First-principles data

| Compound | Symmetry | System | measured | Method | Result |
|---|---|---|---|---|---|
| β-beryllium iodide | - | - | BeI2 (phase not stated): formation enthalpy = -189 kJ/mol (298 K) | r2SCAN+rVV10 | ΔEf -0.65 eV per atom |
| Mg₄MnTe₄S | I4̄ | 300 K | - | r2SCAN+rVV10 | force from third-order IFCs as % of that from second-order IFCs at classical thermal displacements 23; Γ_4ph as a percentage of Γ_total for heat-carrying phonons 16; percentage contribution of tunneling to thermal conductivity 1 |